DFT results

1. rhombohedral ZrNb₂N₃ [#155]: AM05 electronic DOS in a window of about ±0.4 eV centered on the Fermi energy 0.338 states/eV per atom
2. monoclinic Fe₂Co₂Al₇ [#12]: PBEsol electronic DOS in a window of about ±0.4 eV centered on the Fermi energy 0.601 states/eV per atom, spin polarisation near the Fermi level -13.85 %, maximum local spin moment 0.933 μB
3. orthorhombic Sn₂Si₂CGe₃ [#35], neutral vacant germanium site (Va_Ge) (next to 3 Si and 1 Sn), simulation box of 32 atoms: PBEsol electronic DOS in a window of about ±0.4 eV centered on the Fermi energy 0.225 states/eV per atom
4. rhombohedral LaPdCuZn [#160], neutral vacant copper site (Va_Cu), simulation box of 32 atoms: PBEsol electronic DOS in a window of about ±0.4 eV centered on the Fermi energy 0.612 states/eV per atom
5. monoclinic TiTa₅W₆ [#12], neutral vacant tungsten site (Va_W) (next to 6 Ta and 2 Ti), simulation box of 24 atoms: GAM electronic DOS in a window of about ±0.4 eV centered on the Fermi energy 1.038 states/eV per atom
6. orthorhombic Sc₆IrAg₅ [#71]: HSE06 electronic DOS in a window of about ±0.4 eV centered on the Fermi energy 0.562 states/eV per atom
7. orthorhombic Hf₃FeN [#63], gallium incorporated on the iron sublattice (Ga_Fe), substitution level 1/6: PBEsol electronic DOS in a window of about ±0.4 eV centered on the Fermi energy 0.652 states/eV per atom
8. orthorhombic NbW₃Se₈ [#25], iodine incorporated on the selenium sublattice (I_Se) (site 2 of 4), substitution level 1/16: SG4 electronic DOS in a window of about ±0.4 eV centered on the Fermi energy 0.267 states/eV per atom